When a hydroxyl's O at interstitial H (charge -1; with two electrons trapped on metals) in InGaZnO4 with an amorphous structure is calculated with r2SCAN ΔSCF (remark: a learned potential made the glass; some sites may ionize in a larger cell; some sites aren't minima in HSE06; most sites include a lasting rearrangement of the glass; most sites are probably less stable than at charge +1), the scatter (1σ) of the core-level O 1s binding-energy shift (over 63 sites) is 0.46 eV.